Calculated properties

## Au2Sr2Zn3 in No. 12
DFT (r2SCAN) results
maximum ρλ over the transport axes: 21.6 ×10⁻¹⁶ Ω m²

## AuBiSrTe3 in No. 11
r2SCAN shifted to the HSE06 gap+SOC results
zero-frequency electronic refractive index: 3.93
ε∞: 15.5
n at 589 nm: 4.02
long-wavelength Δn: 0.332
birefringence Δn at 589 nm: 0.686
direct absorption edge (α = 1 μm⁻¹): 0.80 eV